Computed values

When atomic F adsorbed on Al/Ru-terminated RuAl(110) is calculated with detailed balance with unit sticking on rev-vdW-DF2 (remark: this method missed its lab check on binding energies), the log10(k_des/s⁻¹) at 200 °C is -36.1, the log10(k_des/s⁻¹) at 300 °C is -27.3 and the log10(k_des/s⁻¹) at 400 °C is -21.2.
When Al(acac)Cl2 adsorbed on Al/Cu-terminated η2-CuAl(001) (axes b < c < a) (acac: acetylacetonate) is calculated with detailed balance with unit sticking on rev-vdW-DF2 (remark: this method missed its lab check on binding energies), the log10(k_des/s⁻¹) at 200 °C is -5.5, the log10(k_des/s⁻¹) at 300 °C is -1.1 and the log10(k_des/s⁻¹) at 400 °C is 1.9.
We ran detailed balance with unit sticking on rev-vdW-DF2 on Al(C2H5)2I adsorbed on Al-terminated θ-CuAl2(001) (remark: this method missed its lab check on binding energies) and found that its log10(k_des/s⁻¹) at 200 °C is 1.3.
We ran detailed balance with unit sticking on optB88-vdW//rev-vdW-DF2 on Al(dmap)(CH3)2 adsorbed on Al-terminated NiAl(100) (dmap: 1-dimethylamino-2-propoxide) (remark: the same calculation in rev-vdW-DF2 missed its lab check on binding energies; some starts fell apart, so it may be short-lived) and found that its log10(k_des/s⁻¹) at 200 °C is -4.6, its log10(k_des/s⁻¹) at 300 °C is -0.4 and its log10(k_des/s⁻¹) at 400 °C is 2.5.
When AlHI2 adsorbate on D0₂₃-type ZrAl3(110), Al termination is calculated with detailed balance with unit sticking on rev-vdW-DF2 (remark: this method missed its lab check on binding energies), the log10(k_des/s⁻¹) at 200 °C is -9.1, the log10(k_des/s⁻¹) at 300 °C is -4.5 and the log10(k_des/s⁻¹) at 400 °C is -1.3.
We ran detailed balance with unit sticking on rev-vdW-DF2 on AlH2(CH3) on the Al-terminated (10-11) surface of Ni2Al3 (remark: this method missed its lab check on binding energies) and found that its log10(k_des/s⁻¹) at 200 °C is -6.7, its log10(k_des/s⁻¹) at 300 °C is -2.6 and its log10(k_des/s⁻¹) at 400 °C is 0.2.
We ran detailed balance with unit sticking on r²SCAN+rVV10//rev-vdW-DF2 on SiH3OCH(CH3)2 adsorbed on Ti5Si3(0001) exposing both Si and Ti atoms (remark: the same calculation in rev-vdW-DF2 missed its lab check on binding energies; run without spin, with rev-vdW-DF2's change with spin added; the program warned about an electronic state) and found that its log10(k_des/s⁻¹) at 200 °C is -14.4, its log10(k_des/s⁻¹) at 300 °C is -8.6 and its log10(k_des/s⁻¹) at 400 °C is -4.5.
We ran detailed balance with unit sticking on r²SCAN+rVV10//rev-vdW-DF2 on SiHCl3 on (010)-oriented NiSi with a mixed Ni/Si terminating layer (crystal axes chosen so that b < a < c) (remark: the same calculation in rev-vdW-DF2 missed its lab check on binding energies; some starts fell apart, so it may be short-lived) and found that its log10(k_des/s⁻¹) at 200 °C is 4.2, its log10(k_des/s⁻¹) at 300 °C is 6.4 and its log10(k_des/s⁻¹) at 400 °C is 7.9.
We ran detailed balance with unit sticking on RPBE//rev-vdW-DF2 on AlCl adsorbed on the Rh (100) facet (remark: the same calculation in rev-vdW-DF2 missed its lab check on binding energies) and found that its log10(k_des/s⁻¹) at 200 °C is -18.6, its log10(k_des/s⁻¹) at 300 °C is -12.6 and its log10(k_des/s⁻¹) at 400 °C is -8.5.
When NO adsorbed on Si-terminated HfSi(210) (axes b < c < a) is calculated with detailed balance with unit sticking on rev-vdW-DF2 (remark: this method missed its lab check on binding energies), the log10(k_des/s⁻¹) at 200 °C is -18.0, the log10(k_des/s⁻¹) at 300 °C is -11.9 and the log10(k_des/s⁻¹) at 400 °C is -7.6.
We ran detailed balance with unit sticking on optB88-vdW//rev-vdW-DF2 on HBr(ads) on the mixed Mo–Si termination of tetragonal MoSi2(110) (remark: the same calculation in rev-vdW-DF2 missed its lab check on binding energies) and found that its log10(k_des/s⁻¹) at 200 °C is 8.6, its log10(k_des/s⁻¹) at 300 °C is 9.6 and its log10(k_des/s⁻¹) at 400 °C is 10.2.
We ran detailed balance with unit sticking on rev-vdW-DF2 on CH3CHCH2 on the Si-terminated (110) surface of Mo5Si3 (remark: this method missed its lab check on binding energies) and found that its log10(k_des/s⁻¹) at 200 °C is 3.6, its log10(k_des/s⁻¹) at 300 °C is 6.0 and its log10(k_des/s⁻¹) at 400 °C is 7.7.